DFT results

## Sn6S5 in C2/m, -0.8% uniaxial strain along [001]
CHGNet 0.3.0 (machine-learned potential) results
remark: doubtful: it relaxed to a cell whose proportions differ from the given one's by over 8%
E_strain: 0.020 meV per atom
σ_uniaxial (tensile > 0): -0.031 GPa

## L12 Ni₃In, under +3.6% shear between [110] and [001]
PET-OMat-S (machine-learned potential) results
E_strain: 4.849 meV per atom
τ: 3.276 GPa

## trigonal Ti₃Si₅C₈ in P3m1, no. 156, +2% biaxial (112̄0) strain at constant perpendicular cell length
MACE-MPA-0 (machine-learned potential) results
E_strain: 10.79 meV per atom
mean in-plane stress σ∥ (positive = tensile): 7.117 GPa

## rhombohedral Ga₇P₄Sb₃ in R3m, no. 160, +0.75% (112̄0) biaxial strain
PET-OMat-S (machine-learned potential) results
E_strain: 1.036 meV per atom
mean in-plane stress σ∥ (positive = tensile): 0.901 GPa

## AgNiS2 in P63/mmc, +0.75% biaxial strain in the (0001) plane
PET-OMat-S (machine-learned potential) results
E_strain: 0.696 meV per atom
mean in-plane stress σ∥ (positive = tensile): 0.823 GPa

## orthorhombic Sc₂Se₂Te in Immm, no. 71, +1% (001) biaxial strain
PET-OMat-S (machine-learned potential) results
E_strain: 1.873 meV per atom
mean in-plane stress σ∥ (positive = tensile): 1.076 GPa

## Y3RuSn3Ge2 in P-62m, +1.5% uniaxial strain along [1-100]
PET-OMat-S (machine-learned potential) results
E_strain: 0.483 meV per atom
σ_uniaxial (tensile > 0): 0.412 GPa

## BaSrHfS4 in Cmmm, +1% biaxial strain in the (001) plane
r2SCAN results
E_strain: 1.802 meV per atom
mean in-plane stress σ∥ (positive = tensile): 1.064 GPa

## Fe3Ni5 in R-3m, -0.8% biaxial strain in the (0001) plane
PET-OMat-S (machine-learned potential) results
E_strain: 1.757 meV per atom
mean in-plane stress σ∥ (positive = tensile): -3.233 GPa

## rhombohedral Sc₃InAlN₅ in R3m, no. 160, +1.5% (101̄0) biaxial strain
PET-MAD-S 1.6 (machine-learned potential) results
E_strain: 6.650 meV per atom
mean in-plane stress σ∥ (positive = tensile): 6.278 GPa

## AgRu2Al3In in Amm2, +2.4% biaxial strain in the (001) plane
PET-OMat-S (machine-learned potential) results
E_strain: 9.276 meV per atom
mean in-plane stress σ∥ (positive = tensile): 3.840 GPa

## hexagonal YTeF in P6₃/mmc, no. 194, +2.4% uniaxial deformation along [112̄0]
SevenNet-0 (machine-learned potential) results
E_strain: 2.043 meV per atom
σ_uniaxial (tensile > 0): 1.129 GPa

## orthorhombic In₅GaP₄Sb₂ in Pmm2, no. 25, +1.6% (010) biaxial strain
r2SCAN results
E_strain: 5.094 meV per atom
mean in-plane stress σ∥ (positive = tensile): 1.775 GPa

## zeta-Fe2N-type CV₂, +2% uniaxial deformation along [100]
PET-OMAD-S (machine-learned potential) results
E_strain: 3.630 meV per atom
σ_uniaxial (tensile > 0): 5.400 GPa

## cubic cesium hexaiodoplatinate in Fm3̄m, no. 225, +0.75% (111) biaxial strain
r2SCAN results
E_strain: 0.275 meV per atom
mean in-plane stress σ∥ (positive = tensile): 0.159 GPa

## tetragonal Hf₃FeRh₂ in P4/mmm, no. 123, -1.2% (001) biaxial strain
r2SCAN results
remark: doubtful
E_strain: 4.043 meV per atom